optB88-vdW//PBE0-D3(BJ) predicts that the gas-phase reaction CH3CH2NH2 → C2H5 + NH2 (remark: not checked against measurements) has a reaction enthalpy at 298 K of 343.9 kJ/mol.